Calculated properties

- AlB2-type CaB2: DFT (r2SCAN) total magnetic moment per atom 0.00 Bohr magnetons per atom